* reaction Ir(C2H4)2(Cp)* → Ir(C2H4)2* + (Cp)* on Ir(111) precovered with 5.6 CO per nm², A = 1.61 nm²: optB88-vdW//rev-vdW-DF2 (remark: the same calculation in rev-vdW-DF2 missed its lab check on clean surfaces' barriers; the clean surface's value is doubtful; DFT didn't follow the whole path) ΔE_TS relative to the clean surface (gas-phase reference for both) 0.24 eV
* SiH3Cl* → SiH3* + Cl* on CoSi2(111), Si-terminated, 3.4 acac nm⁻² precoverage, 1.49 nm² cell, acac: acetylacetonate: optB88-vdW//rev-vdW-DF2 (remark: the same calculation in rev-vdW-DF2 missed its lab check on clean surfaces' barriers; the layer has a lower arrangement that the search missed; the surface itself rearranges; the layer rearranges into a higher form than its reference, and a lower one may exist; only an estimate, as no saddle converged; the clean surface's cell may differ in width; it binds differently on the clean surface) ΔE_TS relative to the clean surface (gas-phase reference for both) -0.17 eV
* the reaction TiBr4* → TiBr3* + Br* on Si-terminated C54-TiSi2(111) precovered with 17.6 H per nm², 1.36 nm² cell: optB88-vdW//rev-vdW-DF2 (remark: the same calculation in rev-vdW-DF2 missed its lab check on clean surfaces' barriers; the layer has a lower arrangement that the search missed; the surface itself rearranges; the search may have missed a lower arrangement of the layer; may include a further rebuilding of the surface; it binds differently on the clean surface) ΔE_TS relative to the clean surface (gas-phase reference for both) 0.97 eV
* reaction of adsorbed MoO2Br2 with adsorbed Al to give adsorbed MoO2Br and adsorbed AlBr on Mo(321) pre-covered with 5.4 Al atoms per nm², A = 1.11 nm²: optB88-vdW//rev-vdW-DF2 (remark: the same calculation in rev-vdW-DF2 missed its lab check on clean surfaces' barriers) ΔE_TS relative to the clean surface (gas-phase reference for both) 1.10 eV
* *SiH3CH3 → *CH3 + *SiH3 on CoSi(100) (Co/Si-terminated, Si precoverage 13.7 nm⁻²), A = 1.17 nm²: rev-vdW-DF2 (remark: this method missed its lab check on clean surfaces' barriers; the clean surface was searched harder than the layer; it binds differently on the clean surface; the clean surface's value is doubtful) ΔE_TS relative to the clean surface (gas-phase reference for both) 1.70 eV
* CH3CH2OH* → CH3CH2O* + H* on Cp-precovered Rh(111) (1.9 Cp/nm²), A = 1.57 nm²: RPBE//rev-vdW-DF2 (remark: it binds differently on the clean surface; the clean surface's cell may differ in width) ΔE_TS relative to the clean surface (gas-phase reference for both) 0.08 eV
* Ru(0001) surface step HCHO(a) → HCO(a) + H(a) (1.9 MeCp/nm² preadsorbed), A = 1.59 nm²: RPBE//rev-vdW-DF2 (remark: the clean surface's cell may differ in width) ΔE_TS relative to the clean surface (gas-phase reference for both) -0.03 eV
* reaction Si3H8* + Cl* → SiH3SiH2SiH2* + HCl* on Ru/Si-terminated CsCl-type RuSi(110) precovered with 7.2 Cl per nm², A = 0.97 nm²: optB88-vdW//rev-vdW-DF2 (remark: the same calculation in rev-vdW-DF2 missed its lab check on clean surfaces' barriers; the barrier may be too high, as the path starts above the reactants' lowest state; the layer rearranges into a higher form than its reference, and a lower one may exist; the barrier may be too low, as DFT didn't follow the whole path; the clean surface was searched harder than the layer; it binds differently on the clean surface) ΔE_TS relative to the clean surface (gas-phase reference for both) 2.93 eV
* decomposition of surface-bound SiHCl3 to surface-bound SiHCl2 and Cl on Si-terminated MnP-type RhSi(011) (b < a < c) bearing a Rh precoverage of 20.2 per nm², A = 1.58 nm²: r2SCAN+rVV10//rev-vdW-DF2 (remark: the same calculation in rev-vdW-DF2 missed its lab check on clean surfaces' barriers; the clean surface's value is doubtful; the saddle is mainly another motion than the bond's breaking) ΔE_TS relative to the clean surface (gas-phase reference for both) -0.59 eV
* splitting of surface-bound AlH(CH3)2 into adsorbed Al(CH3)2 and one hydrogen adatom on the aluminum-terminated (110) face of Al3Ti precovered with 6.4 iodine atoms per square nanometer, A = 1.4 nm²: rev-vdW-DF2 (remark: this method missed its lab check on clean surfaces' barriers; the layer has a lower arrangement that the search missed; the barrier may be far too high, as the path may not begin at the reactant's lowest pose; counts from the reactant's rearranged layer; the top may be too high, as its layer is in a higher form than the reactant's; it binds differently on the clean surface) ΔE_TS relative to the clean surface (gas-phase reference for both) 0.47 eV
* splitting of SiH3N(CH3)2* into N(CH3)2* and SiH3* on the silicon-terminated (10-12) face of TaSi2 already carrying 7.9 adsorbed chlorine atoms per square nanometer, A = 1.53 nm²: RPBE//rev-vdW-DF2 (remark: the layer has a lower arrangement that the search missed; the surface itself rearranges; the layer rearranges into a higher form than its reference, and a lower one may exist; may include a further rebuilding of the surface) ΔE_TS relative to the clean surface (gas-phase reference for both) 1.93 eV
* reaction Cu(hfac)(cod)* → Cu(hfac)* + cod* on Al-terminated θ-CuAl2(001) precovered with 3.8 CH3 per nm², 1.83 nm² cell, cod: 1,5-cyclooctadiene, hfac: hexafluoroacetylacetonate: rev-vdW-DF2 (remark: this method missed its lab check on clean surfaces' barriers; the saddle has no imaginary mode on a rigid slab; the surface itself rearranges; the search may have missed a lower arrangement of the layer; the clean surface's value is doubtful; further bonds break past the saddle) ΔE_TS relative to the clean surface (gas-phase reference for both) -0.06 eV
* surface reaction NbBr5* + Si* ⟶ NbBr4* + SiBr* over Si-terminated NbSi2(10-12) with 13.7 nm⁻² of preadsorbed Si, A = 1.53 nm²: rev-vdW-DF2 (remark: this method missed its lab check on clean surfaces' barriers; the layer has a lower arrangement that the search missed; the surface itself rearranges) ΔE_TS relative to the clean surface (gas-phase reference for both) 1.48 eV
* the reaction MoH2Cp2* → MoH2(cyclo[CCHCHCHCH])(Cp)* + H* on Si-terminated tetragonal MoSi2(112) precovered with 3.6 N(CH3)2 per nm², 1.65 nm² cell: r2SCAN+rVV10//rev-vdW-DF2 (remark: the same calculation in rev-vdW-DF2 missed its lab check on clean surfaces' barriers; it binds differently on the clean surface) ΔE_TS relative to the clean surface (gas-phase reference for both) 0.81 eV
* Ni(iPr-amd)2* → Ni(CH3CH(CH3)NC(CH3)NC(CH3)CH3)(iPr-amd)* + H* on Al/Ni-terminated NiAl(110) with 1.8 CH3CH(CH2)CH3 per nm² preadsorbed, 1.64 nm² cell, iPr-amd: N,N'-diisopropylacetamidinate: rev-vdW-DF2 (remark: this method missed its lab check on clean surfaces' barriers; the clean surface was searched harder than the layer; it binds differently on the clean surface) ΔE_TS relative to the clean surface (gas-phase reference for both) 0.38 eV
* Cl loss from adsorbed AlCl3 to give AlCl2* and Cl* on the Al/Ir termination of IrAl(110) after preadsorption of 2.9 CH2CHCH2/nm², A = 1.02 nm²: r2SCAN+rVV10//rev-vdW-DF2 (remark: the same calculation in rev-vdW-DF2 missed its lab check on clean surfaces' barriers; the saddle has no imaginary mode on a rigid slab; the clean surface's value is doubtful) ΔE_TS relative to the clean surface (gas-phase reference for both) -0.11 eV
* the reaction AlCl3* → AlCl2* + Cl* on Al-terminated RuAl(100) precovered with 13.0 F per nm², 1.07 nm² cell: r2SCAN+rVV10//rev-vdW-DF2 (remark: the same calculation in rev-vdW-DF2 missed its lab check on clean surfaces' barriers; the barrier may be too high, as the path starts above the reactants' lowest state; the saddle has no imaginary mode on a rigid slab; the surface itself rearranges; the layer rearranges into a higher form than its reference, and a lower one may exist; it binds differently on the clean surface; the clean surface's value is doubtful) ΔE_TS relative to the clean surface (gas-phase reference for both) 0.43 eV
* reaction Ni(acac)2* → Ni(CH3C(O)CHC(CH2)O)(acac)* + H* on Ni/Si-terminated NiSi(111) precovered with 2.6 H per nm², 1.54 nm² cell, acac: acetylacetonate: optB88-vdW//rev-vdW-DF2 (remark: the same calculation in rev-vdW-DF2 missed its lab check on clean surfaces' barriers; it binds differently on the clean surface) ΔE_TS relative to the clean surface (gas-phase reference for both) 0.79 eV